Compound	Space group	Functional	Density of states at the Fermi energy [per eV per atom]
intermetallic CaAu4Ga2Al	R-3m, rhombohedral	r2SCAN meta-GGA	0.29
intermetallic ZrPt9Zn2	P4/mmm, tetragonal	r2SCAN meta-GGA	0.70
La4Cu2N	I4/mmm	r2SCAN meta-GGA	0.91
YMgCo2Ge2	P-3m1	r2SCAN meta-GGA	0.49
Sr3Au6Sn2Si (strontium gold tin silicide)	P-3m1, trigonal	r2SCAN meta-GGA	0.35
Ca2InN (calcium indium nitride)	Cmcm, orthorhombic	r2SCAN meta-GGA	0.28
TlMnZrS3 (thallium manganese zirconium sulfide)	Cmcm, orthorhombic	r2SCAN meta-GGA	0.25
PrNiC2 (praseodymium nickel carbide)	Amm2, orthorhombic	r2SCAN meta-GGA	0.41
TiFeGe (titanium iron germanide)	P-62m, hexagonal	r2SCAN meta-GGA	0.51
intermetallic Mg3HfCu8	P3m1, trigonal	r2SCAN meta-GGA	0.50
intermetallic ZnIn2Ga8	P4/mmm, tetragonal	r2SCAN meta-GGA	0.37
intermetallic BaPt2Al9	I41/amd, tetragonal	r2SCAN meta-GGA	0.34